First-principles data

Crystal, System, Method, Remark, Result
amorphous In-Ga-Zn oxide (In:Ga:Zn = 1:4:1), "Ga atom (bonded to 4 O; to 5 O without the defect; 2.07 Å from the defect) at an O vacancy (charge +2; the missing O was bonded to 1 In and 2 Ga; nearest metals Ga at 2.1 Å, In at 2.1 Å, Ga at 2.6 Å, Ga at 3.0 Å and In at 3.5 Å)", r²SCAN, such values missed their lab check; a learned potential made the glass, ⁷¹Ga NMR quadrupolar coupling parameter C_Q -19.4 MHz; ηQ 0.43
amorphous GaZnO_x (Ga/Zn = 1/1), "Ga atom (bonded to 5 O; to 4 O without the defect; 2.44 Å from the defect) at interstitial H (charge +1; as a hydroxyl; nearest metals Ga at 2.4 Å, Zn at 2.7 Å, Ga at 2.8 Å, Zn at 2.8 Å and Ga at 3.4 Å)", HSE06 on r2SCAN geometries, such values missed their lab check; a learned potential made the glass, ⁷¹Ga NMR quadrupolar coupling parameter C_Q 20.0 MHz